DFT results

r²SCAN with HSE06 band edges predicts that a strontium monovacancy in orthorhombic SrBiO2Br (Cmcm) (in the growth environment that most promotes this defect) has a formation energy with the Fermi level at midgap of 0.98 eV.
HSE predicts that the (10-11) surface of Mg2CdO3 (P-3m1) (ending in half a plane of O over Cd, from the bulk band edges) has a valence band maximum below the vacuum level of 6.13 eV.